We ran DFT (PBEsol) on Co₂PtNi₂ (R3m) (+1.2% biaxial strain in the (0001) plane) and found that its net moment is 0.99 μB/atom.

When TiMoN₂ (P6₃/mmc) (-1% biaxial strain in the (0001) plane) is calculated with PET-OMat-S (machine-learned potential) (remark: without LO-TO splitting), the top optical phonon is 618 cm-1.